Simulation summary

crystal	symmetry	system	method	remark	result
ScPtPd2	P4/mmm	at 10 GPa	DFT (r2SCAN)	without LO-TO splitting	maximum zone-center phonon frequency (no LO-TO splitting) 240 cm^-1
IrSbTe	Pca2_1	-	BEEF-vdW	doubtful	reciprocal of the direction-averaged inverse hole effective mass 0.294 m_0
AgCd2GaSe4	I-42m	-	hybrid DFT (HSE06)	-	average volume per atom 27.1 Å³/atom
boron(III) bromide (BBr3)	P6_3/m	-	HSE06+D3	-	computed Eg 5.07 eV
Sc2GaN3	P-3m1	-	DFT (r2SCAN)	-	computed direct band gap 2.383 eV
γ′-TiCo3	-	(111) biaxial strain, ε = -3.6%	MEAM (force field)	-	elastic strain energy 39.80 meV atom⁻¹; mean in-plane normal stress in the tension-positive convention -16.27 GPa
Sc2Co	I4/mcm	using the Nb2Co cell parameters	DFT (PBEsol)	-	near-Fermi-level density of states (DOS, window half-width ≈ 0.2 eV) 1.213 states/eV per atom
Y2RhGa3	Cm	-	DFT (PBEsol)	-	average volume per atom 19.1 Å³/atom